First-principles data

With LAK + a Boltzmann-Landauer line model, we obtain for a polycrystalline C11b WSi2 interconnect line with a 1 nm nonconducting liner (trench twice as deep as wide, 295 K, diffuse walls, grain length three times the conductor's width) (remark: not checked against measurements; some of the line model's inputs missed their lab checks; the grain boundaries' resistance may depend on the cell; the grain boundaries' resistance may not be converged; another form of a grain boundary would change it) a resistance per unit length for a 12 nm wide trench of 4880 Ω/μm.
With PBEsol on r²SCAN geometries, we obtain for an extra Ga atom in amorphous Si2N2O (mean over cells' lowest sites) (remark: not checked against measurements; a learned potential made the glass; the guest binds to a flaw of the glass in some cells; an electronic state is unsure) a trap level E_t − E_v (0/+) of 2.03 eV.
Calculations on an O atom (bonded to 1 In, 1 Ga and 2 Zn; 3.09 Å from the defect) at an O vacancy holding two H (charge +2; as one H on metal and a hydroxyl; the missing O was bonded to 3 In; nearest metals In at 2.0 Å, In at 2.1 Å, In at 2.3 Å, Zn at 3.1 Å and In at 3.2 Å) in amorphous InGaZnO4 with r²SCAN (remark: not checked against measurements; a learned potential made the glass; without the cell's charged background, about 0.2 eV higher per unit of positive charge; with the core hole its sign may differ) yield an initial-state O 1s binding energy relative to the average for oxygen in the defect-free film of 0.79 eV and an initial-state O 1s core-level binding energy shift relative to the same atom in the defect-free structure of -0.11 eV.
Calculations on the aqueous cleavage of the Sc-O bond of Sc(OH)2(H2O)-OSc(OH)2(H2O) (a cluster model of Sc2O3) by water (3 further explicit waters, in pure water, hydrolysis) with r²SCAN-D4/SMD//B3LYP-D4 (remark: this method missed its lab check; the change with temperature is unreliable; the metal has fewer neighbors than in many solids, so may react far more easily than its film; the metal may hold too few waters; ωB97M-V's barriers on metals are below measured ones; forms with a further bridge, which can be much lower, were left out) yield a log10 of the pseudo-first-order Eyring rate constant per bond in s⁻¹ at 80 °C in pure water of 7.1 and a log10 of the pseudo-first-order Eyring rate constant per bond in s⁻¹ at 160 °C in pure water of 8.1.